Simulation summary

* Mg₄Ru [I4/m]: r²SCAN mean atomic volume 19 Å3/atom
* Na₂Sr₃NpO₆ [C2/m]: r2SCAN+U mean atomic volume 16 Å3/atom
* CoRuSb6 [C2/m]: r²SCAN mean atomic volume 24 Å3/atom
* Ti₂Co [Fd3̄m]: r²SCAN mean atomic volume 15 Å3/atom